Calculated properties

Task: estimate the PBEsol ΔSCF on HSE06 geometries result for a Si atom (bonded to 3 O at 1.61 to 1.63 Å and 1 Si at 2.63 Å; 1.5 Å from the defect's centre; 3.4 Å into the amorphous SiO2 from the interface) at an O vacancy (charge 0; 2.7 Å into the amorphous SiO2 from the interface) in a stack of SiO₂ on the Si₃N₄ substrate (remark: atoms' shifts narrowly missed their lab check; one small model of the interface; the frozen core made Si's shifts 12% too large in test molecules).
Answer: E_B(Si 2p, with defect) − E_B(Si 2p, same atom without defect) -0.76 eV, initial-state Si 2p binding energy shift relative to the same atom in the defect-free structure -0.07 eV and final-state (screening) contribution to the Si 2p binding energy shift relative to the same atom in the defect-free structure -0.69 eV

Q: What does HSE06 ΔSCF on r2SCAN geometries give for the complex formed by an interstitial sodium atom and a substitutional tin impurity in silicon (Si) (charge +1, atom: Si with 3 Si at 2.31 to 2.42 Å, 1 Na at 2.54 Å and 1 Sn at 2.62 Å, 2.5 Å from the defect) (remark: such values missed their lab check; one k-point can split like atoms by about 0.3 eV; the frozen core may make Si's shifts 10 to 20% too large)?
A: The Si 2p core-level shift relative to the perfect crystal is 0.35 eV.

Q: What does HSE06 ΔSCF on r2SCAN geometries give for an interstitial ruthenium atom in 4H-silicon carbide (4H polytype, charge -2, atom: Si with 4 C at 1.87 to 2.00 Å and 1 Ru at 2.28 Å, 2.3 Å from the defect) (remark: such values missed their lab check; the frozen core may make Si's shifts 10 to 20% too large)?
A: The Si 2p binding energy shift with respect to the corresponding site in the pristine bulk is -1.09 eV and the Si 2p core-level binding energy shift relative to the average over Si sites in the perfect crystal is -1.07 eV.

Task: estimate the PBEsol ΔSCF on HSE06 geometries result for a Si atom (bonded to 3 O at 1.61 to 1.64 Å and 1 C at 1.90 Å; 2.4 Å from the defect's centre; 1.2 Å into the amorphous SiO2 from the interface at the C face (000-1) of 4H-SiC) at interstitial C (charge -1; spin moment 1 μB; 1.8 Å into the amorphous SiO2 from the interface at the C face (000-1) of 4H-SiC) in a stack of SiO₂/4H-SiC stack with (0001) and (000-1) interfaces (remark: atoms' shifts narrowly missed their lab check; one small model of the interface; the mean of any spin-split line; the frozen core made Si's shifts 12% too large in test molecules; includes this model's interface dipole).
Answer: Si 2p XPS peak shift toward higher binding energy relative to the mean line inside defect-free 4H-SiC 0.65 eV

Q: What does HSE06 ΔSCF give for a Si atom (bonded to 1 H at 1.49 Å, 1 O at 1.63 Å and 2 Si at 2.29 to 2.32 Å; bonded to the added H; 2.3 Å into the Si from the interface) at an O vacancy with added H (charge 0; spin moment 1 μB; 1.1 Å into the Si from the interface) in a stack of SiO₂ film on the Si(001) substrate in model 2 (remark: atoms' shifts narrowly missed their lab check; one small model of the interface; the mean of any spin-split line; the passivant doesn't stay bonded at the defect; the frozen core made Si's shifts 12% too large in test molecules)?
A: The E_B(Si 2p, with defect) − E_B(Si 2p, same atom without defect) is -0.35 eV.

Q: What does PBEsol ΔSCF on HSE06 geometries give for a Si atom (bonded to 4 O at 1.59 to 1.64 Å; 2.0 Å into the amorphous SiO2 from the SiO2/HfO2 interface nearest the channel's upper face) in a stack of HfO2/SiO2 on Si(001) (model 2) (remark: atoms' shifts narrowly missed their lab check; one small model of the interface; the frozen core made Si's shifts 12% too large in test molecules; includes this model's interface dipole)?
A: The Si 2p chemical shift from the average binding energy in the bulk-like region of the elemental Si is 3.99 eV, the Si 2p XPS shift (initial-state part, referenced to the average peak position inside the Si) is 1.88 eV and the total minus initial-state Si 2p core-level shift (both relative to the mean line inside the Si) is 2.11 eV.

Q: What does r2SCAN ΔSCF on HSE06 geometries give for a Si atom (bonded to 4 O at 1.60 to 1.63 Å; 6.2 Å into the amorphous SiO2 from the interface) in a stack of nitrided SiO2 on Si0.75Ge0.25(110) strained to Si (remark: atoms' shifts narrowly missed their lab check; one small model of the interface; the frozen core made Si's shifts 12% too large in test molecules; includes this model's interface dipole)?
A: The Si 2p XPS peak shift toward higher binding energy from the average position inside the Si₀.₇₅Ge₀.₂₅ is 4.04 eV.

Q: What does PBEsol ΔSCF on HSE06 geometries give for a Si atom (bonded to 3 O at 1.61 to 1.63 Å and 1 Si at 2.32 Å; 0.5 Å into the Si0.5Ge0.5 from the interface) in a stack of SiO2 on Si0.5Ge0.5(001) strained to Si (remark: atoms' shifts narrowly missed their lab check; one small model of the interface; the alloy is an ordered stand-in; the frozen core made Si's shifts 12% too large in test molecules)?
A: The Si 2p XPS peak shift toward higher binding energy from the average position inside the Si₀.₅Ge₀.₅ is 1.95 eV, the Si 2p BE shift due to initial-state effects, relative to the average BE inside the Si₀.₅Ge₀.₅ is 0.76 eV and the total minus initial-state Si 2p core-level shift (both relative to the mean line inside the Si₀.₅Ge₀.₅) is 1.19 eV.

Q: What does HSE06 ΔSCF on r2SCAN geometries give for interstitial C in beta-Si3N4 [P63/m] (charge -2, on the N site with 3 Si at 1.73 to 1.74 Å, atom: Si with 3 N at 1.72 to 1.74 Å and 1 C at 1.80 Å, 1.8 Å from the defect) (remark: such values missed their lab check; the frozen core may make Si's shifts 10 to 20% too large)?
A: The Si 2p core-level shift relative to the perfect crystal is -1.65 eV.

Task: estimate the r2SCAN ΔSCF result for the complex formed by an interstitial fluorine atom and a silicon substitutional on hafnium in m-hafnium oxide (charge -1, atom: Si with 1 F at 1.54 Å, 3 O at 1.60 to 1.63 Å and 1 Hf at 2.81 Å, part of the defect) (remark: such values missed their lab check; the frozen core may make Si's shifts 10 to 20% too large).
Answer: Si 2p core-level binding energy shift relative to substitutional Si on the Hf site in charge state 0 -0.42 eV, Si 2p BE shift due to initial-state effects, relative to the Si-on-Hf defect at q = 0 -0.78 eV and core-hole screening contribution to the Si 2p binding-energy shift with respect to substitutional Si_Hf with charge 0 0.36 eV

Q: What does PBEsol ΔSCF on HSE06 geometries give for a Si atom (bonded to 5 O at 1.66 to 1.82 Å; bonded to the added O; 3.4 Å into the amorphous SiO2 from the interface) at interstitial O (charge -2; 4.1 Å into the amorphous SiO2 from the interface) in a stack of orthorhombic HfO2(100) on amorphous SiO2 (remark: atoms' shifts narrowly missed their lab check; one small model of the interface; atoms move off their sites; the frozen core made Si's shifts 12% too large in test molecules; not converged with the cell's size)?
A: The Si 2p core-level shift with respect to the mean binding energy in the interior of a-SiO₂ without the defect is -1.52 eV and the initial-state term of the Si 2p XPS chemical shift, measured from the mean peak position within the amorphous SiO₂ layer of the model without the defect is -1.24 eV.

Task: estimate the PBEsol ΔSCF on HSE06 geometries result for a Si atom (bonded to 4 Si at 2.35 to 2.36 Å; 8.6 Å into the Si from the interface) in a stack of Si(001) with an overlayer of Al₂O₃ (remark: atoms' shifts narrowly missed their lab check; one small model of the interface; the frozen core made Si's shifts 12% too large in test molecules).
Answer: Si 2p chemical shift from the average binding energy in the bulk-like region of the elemental Si 0.00 eV, Si 2p XPS shift (initial-state part, referenced to the average peak position inside the Si) 0.00 eV and total minus initial-state Si 2p core-level shift (both relative to the mean line inside the Si) 0.00 eV

Task: estimate the PBEsol ΔSCF on HSE06 geometries result for a Si atom (bonded to 3 Si at 2.32 to 2.35 Å and 1 Sb at 2.60 Å; bonded to the added Sb; 1.9 Å into the Si from the interface) at a Si dangling bond (backed by three Si) with Sb in place of the Si (charge 0; 0.3 Å into the Si from the interface) in a stack of Si(001) with an overlayer of HfO₂ (remark: atoms' shifts narrowly missed their lab check; one small model of the interface; the frozen core made Si's shifts 12% too large in test molecules).
Answer: E_B(Si 2p, with defect) − E_B(Si 2p, same atom without defect) 0.22 eV, initial-state Si 2p binding energy shift relative to the same atom in the defect-free structure 0.29 eV and final-state (screening) contribution to the Si 2p binding energy shift relative to the same atom in the defect-free structure -0.07 eV

Task: estimate the r2SCAN ΔSCF result for the complex formed by an oxygen-site vacancy and a carbon substitutional on silicon in α-quartz silica [#154] (charge -2, atom: Si with 3 O at 1.66 to 1.71 Å and 1 C at 1.82 Å, 1.3 Å from the defect) (remark: such values missed their lab check; the frozen core may make Si's shifts 10 to 20% too large).
Answer: Si 2p core-level shift relative to the perfect crystal -3.26 eV, initial-state Si 2p binding-energy shift with respect to the pristine crystal -2.61 eV and final-state contribution to the Si 2p core-level shift relative to the perfect crystal -0.65 eV

Task: estimate the PBEsol ΔSCF on HSE06 geometries result for a Si atom (bonded to 3 O at 1.61 to 1.63 Å and 1 N at 1.71 Å; 5.3 Å into the amorphous Si4O5N2 from the interface) in a stack of Si(001) with an overlayer of Si₄O₅N₂ (remark: atoms' shifts narrowly missed their lab check; one small model of the interface; the frozen core made Si's shifts 12% too large in test molecules; includes this model's interface dipole).
Answer: Si 2p chemical shift from the average binding energy in the bulk-like region of the elemental Si 3.30 eV, Si 2p XPS shift (initial-state part, referenced to the average peak position inside the Si) 1.32 eV and total minus initial-state Si 2p core-level shift (both relative to the mean line inside the Si) 1.98 eV

Q: What does HSE06 ΔSCF give for a Si atom (bonded to 4 O at 1.61 to 1.64 Å; 5.7 Å into the amorphous SiO2 from the interface) in a stack of m-phase ZrO₂(001) on an amorphous SiO₂ layer (remark: atoms' shifts narrowly missed their lab check; one small model of the interface; the frozen core made Si's shifts 12% too large in test molecules)?
A: The Si 2p binding energy shift relative to the average inside the amorphous SiO₂ is 0.24 eV.

Task: estimate the PBEsol ΔSCF on HSE06 geometries result for a Si atom (bonded to 4 O at 1.60 to 1.64 Å; 1.4 Å into the amorphous SiO2 from the interface) in a stack of Ge(001) with an overlayer of SiO₂ (remark: atoms' shifts narrowly missed their lab check; one small model of the interface; the frozen core made Si's shifts 12% too large in test molecules).
Answer: Si 2p binding energy shift relative to the average inside the amorphous SiO₂ -0.85 eV, initial-state (IS) term of the Si 2p core-level shift (CLS) with the mean line inside the amorphous SiO₂ taken as zero -0.22 eV and ΔBE(Si 2p) from final-state screening (vs. a-SiO₂ interior average) -0.63 eV

Task: estimate the HSE06 ΔSCF result for a Si atom (bonded to 4 O at 1.57 to 1.69 Å; 2.1 Å from the defect's centre; 0.1 Å into the amorphous SiO2 from the interface) at an O vacancy (charge +2; 2.1 Å into the amorphous SiO2 from the interface) in a stack of orthorhombic Hf0.5Zr0.5O2(100) on amorphous SiO2 (remark: atoms' shifts narrowly missed their lab check; one small model of the interface; the alloy is an ordered stand-in; includes a wider rearrangement of the stack; the frozen core made Si's shifts 12% too large in test molecules).
Answer: Si 2p core-level shift with respect to the mean binding energy in the interior of a-SiO₂ without the defect -0.74 eV

Task: estimate the HSE06 ΔSCF on r2SCAN geometries result for a silicon substitutional on boron in zincblende boron nitride (charge -1, atom: Si with 4 N at 1.69 to 1.77 Å and 2 B at 2.07 Å, part of the defect) (remark: such values missed their lab check; the frozen core may make Si's shifts 10 to 20% too large).
Answer: Si 2p core-level binding energy shift relative to substitutional Si on the B site in charge state +1 -2.16 eV

Task: estimate the HSE06 ΔSCF result for a Si atom (bonded to 3 O at 1.62 to 1.64 Å; 1.5 Å from the defect's centre; 5.5 Å into the amorphous SiO2 from the interface) at an O vacancy (charge 0; 5.9 Å into the amorphous SiO2 from the interface) in a stack of amorphous SiO₂ capped with amorphous Al₂O₃ (remark: atoms' shifts narrowly missed their lab check; one small model of the interface; the frozen core made Si's shifts 12% too large in test molecules).
Answer: E_B(Si 2p, with defect) − E_B(Si 2p, same atom without defect) -0.83 eV